Calculated properties

Formula	Symmetry	Functional	Formation energy per atom [eV/atom]
Sc5In2O2	Imma	DFT (r2SCAN)	-1.69